First-principles data

When rhombohedral Cr3 O6 Ti1 (R3) is calculated with HSEsol, the highest spin moment of any atom is 2.377 Bohr magnetons.

We ran PBE+U on orthorhombic Hf1 O4 V1 (Cmmm) (8 GPa) and found that its highest spin moment of any atom is 1.020 Bohr magnetons.

We ran PBE on CaMnO2 (C2/m) (-2.4% biaxial strain in the (001) plane, other dimensions held) and found that its highest spin moment of any atom is 4.395 Bohr magnetons, its strain energy Es is 14.93 meV/atom and its mean in-plane stress (negative in compression) is -7.990 GPa.

We ran HSE06+D3(BJ) on hexagonal Eu1 N2 Y1 (P-6m2) (5 GPa) and found that its highest spin moment of any atom is 5.879 Bohr magnetons.